thermal ALD of NiSi2 on Si-terminated NiSi2(111) from Ni(CH2CHCH2)2, then Si3H8 (doses: 10 Pa for 2 s then 100 Pa for 10 s, with 5 s purges) was studied in a mean-field microkinetic model on optB88-vdW//rev-vdW-DF2 (worse than guessing on published processes) (remark: this model missed its lab check; growth from the precursor alone may be false; the model has no sink for the precursor's carbon, so any that stays limits growth; saturation is unsure, as dense layers rebuild the surface; self-limited growth, with solid SiC favoured; the amount may depend on the film's assumed reach), where its net GPC (Ni, 200 °C) equals 25 atoms/nm² and its net GPC (Si, 200 °C) equals 50 atoms/nm². thermal ALD of NiSi on Ni/Si-terminated NiSi(111) from NiCl2, then SiCl4, then H2 (doses: 10 Pa for 2 s then 100 Pa for 10 s then 100 Pa for 10 s, with 5 s purges) was studied in a mean-field microkinetic model on RPBE//rev-vdW-DF2 (worse than guessing on published processes) (remark: this model missed its lab check; growth from the precursor alone may be false; self-limited growth, off the film's composition), where its net GPC (Ni, 200 °C) equals 0.89 atoms/nm² and its net GPC (Si, 200 °C) equals 0.00 atoms/nm².